Simulation summary

Q: What does DFT (r2SCAN) give for Ni₁₇Th₂ (P6₃/mmc, hexagonal)?
A: The net spin moment (with spin-orbit coupling) is 7.25 μB per formula unit.

Task: estimate the r2SCAN shifted to the HSE06 gap result for TaCu₃S₄ (Pmn2₁, orthorhombic).
Answer: calculated onset above band gap 0.31 eV, onset of direct absorption at 10 per μm 2.34 eV, direct absorption at 589 nm 0.82 per μm and efficiency of an ideal solar cell 0.5 μm thick by direct absorption 17.5 %